## cleavage of the Zn–O bond in the Zn(OH)(H2O)2–OGa(OH)2(H2O) cluster (a model of In, Ga, Zn or Sn oxide, e.g. IGZO or ITO) by aqueous OH⁻, 3 additional explicit water molecules, 1 M etchant, hydrolysis
PBE0-D3(BJ)/SMD//B3LYP-D4 results
remark: this method missed its lab check; the metal has fewer neighbors than in many solids, so may react far more easily than its film; the metal may hold too few waters; ωB97M-V's barriers on metals are below measured ones; forms with a further bridge, which can be much lower, were left out
Gibbs energy barrier at 25 °C (largest rise from the reactants or any minimum reached first): 30.9 kJ/mol
log10 of the Eyring rate per bond in s⁻¹ (25 °C, 1 mol/L of etchant): 7.4

## interstitial H in amorphous In-Ga-Zn-O with an In:Ga:Zn atomic ratio of 3:1:1, 168-atom supercell, sample 4
HSE06 (relaxed in HSE06) + transition-state theory with r2SCAN prefactors results
remark: a learned potential made the glass; the activation energy is too high, to judge by measurements
log10 of the defect's diffusivity in cm²/s (charge +1, at 100 °C): -16.8
log10 of the defect's diffusivity in cm²/s (charge +1, at 200 °C): -13.7
log10 of the defect's diffusivity in cm²/s (charge +1, at 300 °C): -11.7
log10 of the defect's diffusivity in cm²/s (charge +1, at 400 °C): -10.3

## gas-phase reaction MnCp(CO)2(NMe3) → MnCp(CO)(NMe3) + CO
PBE0-D3(BJ) results
Mn-C distance to the leaving ligand in the reactant: 1.758 Å
total Wiberg-Mayer bond order to the leaving ligand: 1.13
relaxed force constant of the bond that breaks: 342 N/m
Bader charge on the leaving ligand in the reactant: -0.35 e
electronic dissociation energy to unrelaxed fragments: 209 kJ/mol

## orthorhombic PdSi, r2SCAN-optimized geometry with lattice parameters b < a < c
DFT-PBEsol results
mean Fermi velocity: 7.89 ×10⁵ m/s

## beta-Ga2O3, Te_{O} defect, O site type: 3 × Ga at mean 1.91 Å, spin polarization 1 μB at q = +1 and 0 μB at q = 0
r2SCAN + one-dimensional multiphonon theory with HSE06 coupling results
remark: one charge is never the lowest (negative U); the host also self-traps holes; such values missed their lab check badly, and real capture can be far faster
direct multiphonon capture cross-section at 300 K (hole capture at charge 0): 8.2e-16 cm²

## AlN(0001), with NH2 on three in four of the top Al atoms and NH3 on the rest, (cyclopentadienyl)tris(dimethylamido)hafnium adsorbed, 1.00 nm² cell
transition-state theory on optB88-vdW//r2SCAN+rVV10 results
remark: not checked against measurements; the polar slab has an unscreened field
Arrhenius activation energy of molecular desorption (250 °C): 0.89 eV
log10 of the rate constant of molecular desorption in s⁻¹ (150 °C): 8.6
log10 of the rate constant of molecular desorption in s⁻¹ (250 °C): 10.6
log10 of the rate constant of molecular desorption in s⁻¹ (350 °C): 12.0
log10 of the rate constant of molecular desorption in s⁻¹ (450 °C): 12.9

## perovskite SrZrO3, (001) film at +3% biaxial strain, space group Pnma, pseudocubic axes a ≤ b
PBEsol on r2SCAN+rVV10 geometries results
remark: this method missed its lab check
optical permittivity along a: 4.70
optical permittivity along b: 4.70
optical permittivity along c: 4.65

## SiCl2I2 adsorbed on Si-terminated tetragonal WSi2(112)
detailed balance with unit sticking on r2SCAN+rVV10//rev-vdW-DF2 results
remark: the same calculation in rev-vdW-DF2 missed its lab check on binding energies; an adsorbate has partly split
log10 of the desorption rate constant in s⁻¹ (200 °C): -0.3
log10 of the desorption rate constant in s⁻¹ (300 °C): 2.5
log10 of the desorption rate constant in s⁻¹ (400 °C): 4.5

## In-Ga-Zn oxide (amorphous, 2:2:1 metal atomic ratio), Zn atom (bonded to 5 O at 1.90 to 2.47 Å), defect-free, melt-quenched sample 6
DFT-r2SCAN results
remark: such values missed their lab check; a learned potential made the glass; the sign means little, as η is near 1
quadrupole coupling C_Q of ⁶⁷Zn: 31.1 MHz
field-gradient asymmetry η: 0.93

## A15 Nb3Al (space group Pm-3n)
DFT-PBEsol results
remark: not checked against measurements; the lattice has imaginary phonons at 295 K in one or more functionals
ballistic conductance per area (across the (001) plane): 0.945 ×10¹⁵ S/m²
ballistic conductance per area (across the (110) plane): 0.992 ×10¹⁵ S/m²
ballistic conductance per area (across the (111) plane): 0.999 ×10¹⁵ S/m²
ballistic conductance per area (mean over all planes): 0.984 ×10¹⁵ S/m²

## Si0.5Ge0.5(100)-(2×1) with the single dangling bond of every dimer atom passivated by H, band of the umbrella of CH3 bonded to N (mixed with the antisymmetric deformation of CH3 bonded to N; 7 modes per cell) at the reacting site after the step Si-H* + Hf(NMe2)4 → Si-Hf(NMe2)3* + HNMe2, 1.2 nm² supercell
r2SCAN+rVV10 results
remark: one random arrangement of the alloy; the product may have lower forms
harmonic wavenumber of the band's lowest mode: 1421 cm-1
harmonic wavenumber of the band's highest mode: 1456 cm-1
harmonic wavenumber (as seen by a field normal to the surface): 1451 cm-1
harmonic wavenumber (as seen by a field parallel to the surface): 1444 cm-1

## TaCl5 adsorbed on Si(100)-(2×1), with one Cl on each dimer atom, coverage 0.85 per nm², intact
r2SCAN+rVV10 results
deformation energy of the surface: 0.03 eV
deformation energy of the adsorbate: 0.12 eV
interaction energy of the deformed adsorbate and surface: -0.54 eV
nonlocal dispersion term of the adsorption energy: -0.36 eV
zero-point energy change on adsorption: 0.01 eV
highest harmonic wavenumber of the adsorbate: 426 cm-1

## B20 RhSi (space group P213), r2SCAN structure
DFT-HSE06 results
ballistic conductance per area (across the (001) plane): 0.0782 ×10¹⁵ S/m²
ballistic conductance per area (across the (110) plane): 0.0803 ×10¹⁵ S/m²
ballistic conductance per area (across the (111) plane): 0.0812 ×10¹⁵ S/m²

## Ru (space group P63/mmc), F trapped at a vacancy, F in 3-fold Ru coordination
DFT-r2SCAN results
remark: rough, from a coarse k-mesh
relaxation volume: 0.2 Å³

## bare (110)-oriented molybdenum surface, ordered monolayer of the alkyne C14H26 (R-C≡CH → RCC* + ½ H2, R = dodecyl), 3.58 molecules/nm², 1 per cell
optB88-vdW on rev-vdW-DF2 geometries results
remark: not checked against measurements
reaction energy per molecule (from the uncoated surface and the gas, negative if favourable): -4.60 eV

## freestanding (011)-oriented HfO2 thin film 8 cation layers thick, cut from the ferroelectric orthorhombic Pca2_1 phase, bulk polarization along c, N in place of O on the positive termination and H⁺ bound to the negative one, 1 of each per 37 Å² cell
r2SCAN+rVV10 results
remark: not checked against measurements; sensitive to the arrangement of H
vacuum level at the polarization's positive face minus that at its negative face: 0.29 eV

## a Si dangling bond (backed by two Si and one O) near the interface of HfO2 on Si(001), 0.6 Å into the Si from interface 2, the lower (001) face of Si against HfO2
DFT-HSE06 results
remark: one site in one model; this method failed its lab check
transition level above valence band of Si (+1/0): 0.32 eV
transition level below conduction band of Si (+1/0): 0.81 eV
transition level above valence band of amorphous HfO2 (+1/0): 3.18 eV
transition level below conduction band of amorphous HfO2 (+1/0): 2.37 eV
transition level above valence band of Si (0/-1): 1.00 eV
transition level below conduction band of Si (0/-1): 0.13 eV

## amorphous InGaZnO4, Ga atom (bonded to 5 O; 2.79 Å from the defect) at interstitial H (charge -1; as H on metal; nearest metals In at 1.9 Å, In at 1.9 Å, Ga at 2.8 Å, Ga at 2.8 Å and Zn at 3.2 Å)
HSE06 on r2SCAN geometries results
remark: such values missed their lab check; a learned potential made the glass; usually not the lowest form at this charge; includes a lasting rearrangement of the glass
quadrupole coupling C_Q of ⁷¹Ga: 11.9 MHz

## Ge (space group Fd-3m), in tension along [110], other stresses relaxed
DFT-r2SCAN results
true tensile stress (at 1% tensile strain): 1.32 GPa
true tensile stress (at 2.5% tensile strain): 3.17 GPa
true tensile stress (at 5% tensile strain): 5.85 GPa
true tensile stress (at 7.5% tensile strain): 8.07 GPa
true tensile stress (at 10% tensile strain): 9.79 GPa
true tensile stress (at 12.5% tensile strain): 11.2 GPa

## the reaction CH3CCHCCH2* → CH2CCHCCH2* + H* on Al/Ni-terminated NiAl(110)
RPBE//rev-vdW-DF2 results
activation barrier from the adsorbed reactant: 0.84 eV

## gas-phase reaction SiCl4 → SiCl3 + Cl
ωB97M(2)//PBE0-D3(BJ) results
bond dissociation enthalpy at 298 K: 458.3 kJ/mol

## wurtzite GaN with Gd on 33.3% of the cation sites, (0001) film at +2% biaxial strain, one quasi-random Ga32Gd16N48 cell, single domain
r2SCAN+rVV10 results
remark: not checked against measurements
piezoelectric constant e33: 1.91 C/m²
piezoelectric constant e31: -0.55 C/m²
piezoelectric constant e15: -0.24 C/m²
piezoelectric constant e31,f of a clamped film: -1.51 C/m²

## gaseous V(SiH3)3⁻, anion of: tris(silyl)vanadium
ωB97M-V//ωB97X-D3(BJ) results
ground-state spin multiplicity: 4

## surface decomposition of CH3CH2CH2* to CH3CHCH2* + H* on the Al termination of θ-CuAl2(001)
RPBE//rev-vdW-DF2 results
remark: not checked against measurements
reaction energy (each species adsorbed separately): 0.42 eV